DFT results

transition-state theory on r2SCAN+rVV10 predicts that the reaction Si-O + NH3 → Si-NH2 + H-O of one molecule with one Si-O bond in Zn<sub>2</sub>SiO<sub>4</sub> in non-crystalline form (attack at Si with 4 O nearest neighbors, breaking a typical 1.64 Å bond to O, which has 1 Si and 2 Zn neighbors and bond angles of 121° and 125° with that bond) (remark: not checked against measurements; a learned potential made the glass; other bonds change too; the highest of 2 saddles; includes the molecule's move from another atom, where it may react more easily; rough, as the saddle's unstable mode wasn't resolved; a higher saddle may lie on the way; no tunnelling or back reaction) has a log10 of the prefactor in s⁻¹ (including the zero-point term, 25 °C) of 14.6, a log10 of the prefactor in s⁻¹ (including the zero-point term, 400 °C) of 13.8 and a log10 of the prefactor in s⁻¹ (including the zero-point term, 900 °C) of 13.6.
transition-state theory on r2SCAN+rVV10 gives the reaction B-N + HBr → B-Br + H-N of one molecule with one B-N bond in sp²-hybridized amorphous BN (attack on B bonded to 3 N, cleaving one typical 1.44 Å bond to N that links 3 B, at 110° and 119° to that bond) (remark: not checked against measurements; the glass is a bond-switching model; the highest of 3 saddles; no tunnelling or back reaction) a log10 of the prefactor in s⁻¹ (including the zero-point term, 25 °C) of 13.1, a log10 of the rate constant in s⁻¹ (once the molecule is beside the bond, 400 °C) of -4.8, a log10 of the rate per bond in s⁻¹ (in equilibrium with the gas at 1 bar, 400 °C) of -16.3, a log10 of the prefactor in s⁻¹ (including the zero-point term, 400 °C) of 12.6, a log10 of the rate constant in s⁻¹ (once the molecule is beside the bond, 900 °C) of 2.4 and a log10 of the rate per bond in s⁻¹ (in equilibrium with the gas at 1 bar, 900 °C) of -7.2.
transition-state theory on r2SCAN+rVV10 gives the reaction Si-O + H2S → Si-SH + H-O of one molecule with one Si-O bond in porous methylated silica glass (SiCOH) containing two CH3 groups per three Si (modeled by Si<sub>27</sub>C<sub>18</sub>O<sub>45</sub>H<sub>54</sub>) (single typical site: bond length 1.63 Å, Si under attack with 3 O and 1 C neighbors, departing O with 2 Si neighbors and a bond angle of 143°) (remark: not checked against measurements; the glass is a bond-switching model; rough, as the saddle's unstable mode wasn't resolved; no tunnelling or back reaction) a log10 of the prefactor in s⁻¹ (including the zero-point term, 900 °C) of 10.3.
transition-state theory on r2SCAN+rVV10 gives the reaction Si-O + H2 → Si-H + H-O of one molecule with one Si-O bond in Hf<sub>2</sub>Si<sub>2</sub>O<sub>5</sub>N<sub>2</sub> in non-crystalline form (single typical site: bond length 1.63 Å, Si under attack with 1 O and 3 N neighbors, departing O with 2 Si neighbors and a bond angle of 132°) (remark: not checked against measurements; a learned potential made the glass; the highest of 2 saddles; rough, as the saddle's unstable mode wasn't resolved; the attacked bond doesn't fully break; a higher saddle may lie on the way; the search may have missed a lower form; no tunnelling or back reaction) a log10 of the prefactor in s⁻¹ (including the zero-point term, 25 °C) of 10.2, a log10 of the prefactor in s⁻¹ (including the zero-point term, 400 °C) of 11.1 and a log10 of the prefactor in s⁻¹ (including the zero-point term, 900 °C) of 11.3.
transition-state theory on r2SCAN+rVV10 predicts that the reaction Si-O + H2S → Si-SH + H-O of one molecule with one Si-O bond in a-SiOC (9 at.% C, H-free, Si<sub>42</sub>C<sub>10</sub>O<sub>64</sub> supercell) (single typical site: bond length 1.67 Å, Si under attack with 3 O and 1 C neighbors, departing O with 2 Si neighbors and a bond angle of 131°) (remark: not checked against measurements; the glass is a bond-switching model; other bonds change too; the highest of 2 saddles; rough, as the saddle's unstable mode wasn't resolved; no tunnelling or back reaction) has a log10 of the prefactor in s⁻¹ (including the zero-point term, 900 °C) of 9.8.
transition-state theory on r2SCAN+rVV10 gives the reaction As-As + HCl → As-Cl + H-As of one molecule with one As-As bond in As<sub>2</sub>Se<sub>3</sub> in non-crystalline form (scissile homonuclear As–As bond of 2.55 Å, picked for low TS energy, attacked As bound to 2 Se and 1 As, leaving As bound to 1 Se and 2 As at angles of 85° and 101° to the bond) (remark: not checked against measurements; a learned potential made the glass; the highest of 2 saddles; a higher saddle may lie on the way; no tunnelling or back reaction) a log10 of the prefactor in s⁻¹ (including the zero-point term, 25 °C) of 12.4, a log10 of the rate constant in s⁻¹ (once the molecule is beside the bond, 400 °C) of 4.9, a log10 of the rate per bond in s⁻¹ (in equilibrium with the gas at 1 bar, 400 °C) of 1.3, a log10 of the prefactor in s⁻¹ (including the zero-point term, 400 °C) of 12.4, a log10 of the rate constant in s⁻¹ (once the molecule is beside the bond, 900 °C) of 8.1 and a log10 of the rate per bond in s⁻¹ (in equilibrium with the gas at 1 bar, 900 °C) of 3.2.
transition-state theory on r2SCAN+rVV10 predicts that the reaction Se-Se + HBr → Se-Br + H-Se of one molecule with one Se-Se bond in amorphous GeSe2 (at one 2.34 Å bond picked as typical, with the attacked Se bonded to 1 Se and 1 Ge, and the leaving Se to 1 Se and 1 Ge at an angle of 102° to the bond) (remark: not checked against measurements; a learned potential made the glass; the highest of 2 saddles; the attacked bond doesn't fully break; no tunnelling or back reaction) has a log10 of the prefactor in s⁻¹ (including the zero-point term, 900 °C) of 13.1.